LaVO<sub>4</sub>(001) [P2<sub>1</sub>/c]/ZrSe<sub>2</sub>(0001) [P-3m1] interface
functional: r2SCAN+rVV10 with HSE06 band edges
ΔE<sub>v</sub> (LaVO<sub>4</sub> relative to ZrSe<sub>2</sub>): -2.49 eV
ΔE<sub>c</sub> (LaVO<sub>4</sub> relative to ZrSe<sub>2</sub>): 1.78 eV

Co<sub>2</sub>Si/Ga<sub>2</sub>AsSb(001) contact
functional: r2SCAN
interface energy E<sub>int</sub>: 1.49 J/m²

Fm-3m MgO(100) on I-42d MgGeP2(101)
functional: r2SCAN+rVV10 with HSE06 band edges
ΔE<sub>v</sub> (MgO relative to MgGeP<sub>2</sub>): -2.43 eV
ΔE<sub>c</sub> (MgO relative to MgGeP<sub>2</sub>): 2.18 eV

BeO(10-10) [P6<sub>3</sub>mc] on a MnO<sub>2</sub>(101) [P4<sub>2</sub>/mnm] substrate
functional: r2SCAN+rVV10
work per unit area to separate the interface into two free surfaces: 2.03 J/m²
minimum distance across the interface d<sub>min</sub>: 1.60 Å
interface dipole (ID): 0.02 eV

Pnma YFeO3(001) on P-4m2 Si3Ge(112) [diamond structure (110)]
functional: r2SCAN+rVV10 with HSE06 band edges
ΔE<sub>v</sub> (YFeO<sub>3</sub> relative to Si<sub>3</sub>Ge): -2.63 eV
ΔE<sub>c</sub> (YFeO<sub>3</sub> relative to Si<sub>3</sub>Ge): 0.18 eV

Rb<sub>3</sub>AuO(100) [Pm-3m] on a MgS(100) [Fm-3m] substrate
functional: r2SCAN+rVV10
work per unit area to separate the interface into two free surfaces: 0.66 J/m²
minimum distance across the interface d<sub>min</sub>: 1.89 Å
interface dipole (ID): -2.40 eV

zinc substituted for germanium or silicon at the interface of Si<sub>0.75</sub>Ge<sub>0.25</sub> grown on Si(001), 2D concentration of 1.69×10¹⁴ atoms per cm²
functional: HSE06
remark: the alloy is an ordered stand-in
segregation energy from bulk Si: -0.32 eV
interfacial segregation energy relative to bulk Si<sub>0.75</sub>Ge<sub>0.25</sub>: 0.04 eV
partition energy in Si<sub>0.75</sub>Ge<sub>0.25</sub> relative to Si: -0.36 eV

amorphous SiO<sub>2</sub> on a Si(111) substrate, slab 3 of 3
functional: r2SCAN+rVV10
remark: not checked against measurements
out-of-plane ε<sub>∞</sub> of the film: 2.36

Pd<sub>5</sub>B<sub>2</sub>(100) [C2/c]/CdP<sub>2</sub>(100) [Pna2<sub>1</sub>] stack
functional: r2SCAN+rVV10 with HSE06 band edges
remark: this method failed a lab check: a barrier's change between two metals on one substrate
Φ<sub>Bn</sub>: 1.38 eV
Φ<sub>Bp</sub>: 0.74 eV

TaSi2 on Si(111), with segregated Pd
functional: r2SCAN
interface energy E<sub>int</sub>: 1.40 J/m²

Nd<sub>2</sub>O<sub>2</sub>Se(0001) [P-3m1]/TaVO<sub>5</sub>(010) [Pnma] interface
functional: r2SCAN+rVV10 with HSE06 band edges
remark: 4f levels left out
ΔE<sub>v</sub> (Nd<sub>2</sub>O<sub>2</sub>Se relative to TaVO<sub>5</sub>): 2.97 eV
ΔE<sub>c</sub> (Nd<sub>2</sub>O<sub>2</sub>Se relative to TaVO<sub>5</sub>): 2.45 eV

CuPd(110)/rock salt-type TaN(110) interface
functional: r2SCAN+rVV10
metal–substrate distance: 2.01 Å

1L-MoSeTe/1L-WSTe
functional: HSE06 with r2SCAN's spin-orbit shift
computed bandgap of WSTe: 1.649 eV
computed bandgap of MoSeTe: 1.592 eV

junction between Zn<sub>0.9375</sub>Cd<sub>0.0625</sub>S<sub>0.375</sub>Te<sub>0.625</sub> and AlAsSb (31.25% Sb), (110) orientation, at the in-plane lattice constant of InP
functional: HSE06 + spin-orbit coupling
ΔE<sub>v</sub> (Zn<sub>0.9375</sub>Cd<sub>0.0625</sub>S<sub>0.375</sub>Te<sub>0.625</sub> relative to AlAs<sub>0.6875</sub>Sb<sub>0.3125</sub>): -0.367 eV
computed bandgap of Zn<sub>0.9375</sub>Cd<sub>0.0625</sub>S<sub>0.375</sub>Te<sub>0.625</sub>: 1.760 eV
computed bandgap of AlAs<sub>0.6875</sub>Sb<sub>0.3125</sub>: 1.586 eV

TaN/F-terminated diamond(111) contact
functional: r2SCAN with HSE06 band edges
remark: this method failed its lab check
Φ<sub>Bn</sub>: 0.38 eV
Φ<sub>Bp</sub>: 4.91 eV

ScGa/ZnTe(110) contact
functional: r2SCAN
interface energy E<sub>int</sub>: 0.08 J/m²

SrBi<sub>2</sub>Ta<sub>2</sub>O<sub>9</sub>(110) [Cmc2<sub>1</sub>]/MoS<sub>2</sub>(0001) [P6<sub>3</sub>/mmc] interface
functional: r2SCAN+rVV10 with HSE06 band edges
ΔE<sub>v</sub> (SrBi<sub>2</sub>Ta<sub>2</sub>O<sub>9</sub> relative to MoS<sub>2</sub>): -1.43 eV
ΔE<sub>c</sub> (SrBi<sub>2</sub>Ta<sub>2</sub>O<sub>9</sub> relative to MoS<sub>2</sub>): 0.86 eV

TaB<sub>2</sub>/AlN(10-10) contact
functional: r2SCAN
interface energy E<sub>int</sub>: 2.22 J/m²

GaN–amorphous Ga<sub>0.8</sub>Si<sub>0.2</sub>O<sub>1.37</sub>N<sub>0.15</sub> interface
functional: r2SCAN
remark: a learned potential made the glass
density of the dielectric: 4.285 g/cm³
electronic contribution to the insulator's dielectric constant: 3.164

crystalline WZrN<sub>2</sub> on an amorphous Al<sub>2</sub>O<sub>3</sub> substrate
functional: r2SCAN
remark: a learned potential made the glass; this method failed its lab check
effective gate work function φ<sub>m</sub>,eff: 4.375 eV

VNi<sub>2</sub>/α-Ga<sub>2</sub>O<sub>3</sub>(11-20) contact
functional: r2SCAN
interface energy E<sub>int</sub>: 0.08 J/m²

1L-WSeTe/1L-CdPSe<sub>3</sub>
functional: r2SCAN+rVV10
binding energy between the layers: 15.07 meV/Å²
d<sub>int</sub>: 3.709 Å
interfacial dipole shift: 0.002 eV

monolayer WS<sub>2</sub>–amorphous Zr<sub>0.7</sub>Al<sub>0.3</sub>O<sub>1.85</sub> interface
functional: dielectric-dependent PBE0
remark: a learned potential made the glass; this method failed its lab check
computed forbidden gap width of the dielectric: 6.030 eV

Ru(0001) on SnO(001) (litharge structure)
functional: r2SCAN+rVV10
remark: this method failed its lab check
reversible work per unit area to separate the interface into two free surfaces: 2.03 J/m²
work of adhesion (capped at twice the metal surface energy): 2.03 J/m²
contact angle: 112 °